Simulation summary

brownmillerite-type Sr2In2O5, P substituting for O (site 1 of 3), site fraction 1/20 | DFT-PBEsol | net spin moment of the cell 0.995 μB | largest spin moment on one atom 0.325 μB